First-principles data

r²SCAN on HSE06 geometries run on m-hafnia, pair made of a hydrogen interstitial defect and an aluminum-for-hafnium substitution, charge -1, spin 1/2, about C1 symmetry, nucleus: Hf with 7 O at 2.05 to 2.36 Å and 1 H at 2.56 Å, with the most spin (remark: this charge is never the stable one) finished: spin density integrated over the atom's Voronoi cell = 0.260 electrons
HSE06 on r²SCAN geometries run on In-Ga-Zn oxide (amorphous, 3:1:2 metal atomic ratio), Zn atom (neighbours O at 1.92, 1.92 and 2.00 Å; nearest metal Ga at 2.88 Å; 2.09 Å from the defect) at an O vacancy (charge +1; the missing O was bonded to 1 In and 2 Zn; nearest metals In at 2.0 Å, Zn at 2.1 Å, Zn at 2.2 Å, In at 3.3 Å and Ga at 3.5 Å) (remark: a learned potential made the glass; this form is never the stable one in HSE06) finished: s-orbital spin population in the atom's PAW sphere = 0.015 electrons, atomic p spin population (PAW sphere) = 0.023 electrons, nd↑ − nd↓ in the atom's PAW sphere = 0.007 electrons
PBE0-D3(BJ)//ωB97X-D3(BJ) run on gas-phase dissociative ionization e⁻ + SiH(OEt)2 → Si(OEt)2⁺ + H + 2 e⁻ (remark: not checked against measurements) finished: thermodynamic threshold (T = 0 K) = 9.94 eV
r²SCAN+rVV10 run on amorphous phase of InGaZnO₄, one H2 molecule, at one cell's bottleneck, in a ring of 1 Ga, 1 In, 2 Zn and 4 O atoms, centred 2 Å from the nearest atom of the undisturbed glass, closest contact H to Zn 1.97 Å (remark: not checked against measurements; a learned potential made the glass; bonds of the glass change; for the intact gas, which may also react with the glass) finished: activation energy for permeation, from the gas phase to the top of the easiest path through the glass = 1.58 eV, overall diffusion barrier along the optimal minimum-energy path (MEP) through the glass, referenced to the lowest-energy site = 1.34 eV, ZPE correction to the activation energy of permeation = 0.16 eV
HSE06 on r²SCAN geometries run on In-Ga-Zn oxide (amorphous, 5:1:3 metal atomic ratio), In atom (neighbours O at 2.11, 2.14, 2.15, 2.21 and 2.48 Å; nearest metal Zn at 3.04 Å; 2.09 Å from the defect) at an O vacancy (charge +1; the missing O was bonded to 3 In and 1 Zn; nearest metals Zn at 1.8 Å, In at 2.1 Å, In at 2.2 Å, In at 2.8 Å and Zn at 3.0 Å) (remark: a learned potential made the glass; it may ionize in a larger cell; this form is never the stable one in HSE06) finished: s-orbital spin population in the atom's PAW sphere = 0.061 electrons, atomic p spin population (PAW sphere) = 0.031 electrons, nd↑ − nd↓ in the atom's PAW sphere = 0.009 electrons
B2GP-PLYP-D3(BJ)//ωB97X-D3(BJ) run on gaseous WO2H(OiPr), name: hydrido(isopropoxo)dioxotungsten (remark: not checked against measurements) finished: adiabatic ionization energy (AIE) = 10.41 eV, vertical electron affinity = 0.14 eV, adiabatic electron affinity Eea = 0.96 eV, vertical detachment energy (VDE) of the anion = 1.87 eV
DFT (LDA) run on orthorhombic Pca2_1 Hf₀.₅Zr₀.₅O₂ with Gd and Ce on 6.25% and 3.12% of the cation sites and compensating V_O on 1.56% of the O sites, zero pressure, one Zr₁₅Hf₁₄Gd₂CeO₆₃ SQS (remark: not checked against measurements) finished: mean high-frequency relative permittivity = 5.36
r²SCAN+rVV10 run on HF adsorbate on dimerized Si₀.₅Ge₀.₅(100), 2×1 reconstruction, every dimer atom carrying exactly one Cl, molecular adsorption, coverage 0.82 nm⁻² (remark: one random arrangement of the alloy) finished: F-H(ads)···Cl hydrogen bond length (shortest, H···Cl) = 2.07 Å, largest Δr(F–H) upon adsorption = 0.025 Å
scalar-relativistic Hartree-Fock run on free pair of neutral manganese and germanium atoms, lowest-lying state found, measured from the free-atom dissociation limit (remark: not checked against measurements) finished: two-body interaction energy at 2 Å separation = 1.259 eV, two-body interaction energy at 2.2 Å separation = -0.139 eV
r²SCAN-D4//PBE0-D3(BJ) run on the gas-phase reaction SiH2(NEt2)2 + HF → SiH2F(NEt2) + HNEt2 (remark: not checked against measurements) finished: heat of reaction at 298 K (ΔH, negative if exothermic) = -93.1 kJ/mol
r²SCAN-D4//ωB97X-D3(BJ) run on formation of the VOCl₂⁺/Cl⁻ ion pair in electron collisions with free VOCl₃ molecules (remark: not checked against measurements) finished: thermodynamic threshold (T = 0 K) = 9.67 eV
CCSD(T)//ωB97X-D3(BJ) run on the gas-phase dissociative ionization e⁻ + CF3COOH → CF3CO2⁺ (as loosely held pieces) + H + 2 e⁻, parent molecule: trifluoroacetic acid finished: thermodynamic threshold (T = 0 K) = 12.35 eV